First-principles data

GeH4 + SiH2Cl2 → GeH3SiHCl2 + H2 silylation transition state in the gas phase, singlet-state reaction; ωB97X-D3(BJ); forming H–H bond length 1.19 Å; H-H Mayer bond order (forming bond) 0.25
the transition state of the gas-phase protolysis RuH2(PF3)4 + HCl → RuHCl(PF3)4 + H2, singlet path; ωB97X-V; forming H–H bond length 1.99 Å; H-H Mayer bond order (forming bond) 0.02